First-principles data

Compound  Space group  System  Functional  Result
Co3 Ge4 Pt1 Zr2  P-4m2  -  PBEsol+DMFT  largest persistent d-electron local moment in the paramagnet 0.326 μ_B; maximum short-time (τ = 0) d-shell moment 1.459 μ_B; quasiparticle mass enhancement 1.273
Al2 Co3 Ni1  P4/mmm  -  r2SCAN-L  near-Fermi-level density of states (DOS, window half-width ≈ 0.4 eV) 0.750 states/eV per atom; spin polarization ratio near the Fermi energy -50.11 %; maximum atom-resolved spin moment 1.074 μ_B
At4 Cd1 Mg1  P222_1  (2,2) superlattice  r2SCAN  mh* (harmonic average over directions) 0.643 m₀
Mg1 O2 Zn1  P3m1  (2,2) superlattice  rigid-ion Morse (force field)  G_VRH 34.37 GPa; E_VRH 94.97 GPa; VRH Poisson's ratio 0.382; aggregate compressional wave velocity VP 6.485 km/s; speed of sound (shear waves, polycrystal) 2.839 km/s; Debye characteristic temperature from elastic data 418.7 K